Simulation summary

formula; symmetry; method; result
Sr8InN4; R-3m; r2SCAN meta-GGA; volume 31.3 Å^3/atom
orthorhombic Fe7Ni5; Pmm2; EAM (force field); lowest optical phonon frequency at Γ (imaginary shown as negative) 73.07 cm^-1
orthorhombic Mg2Zn5O7; Imm2; SOGGA; theoretical Eg (direct) 1.138 eV
tetragonal YFeIn5; P4/mmm; r2SCAN meta-GGA; E_form -0.28 eV atom⁻¹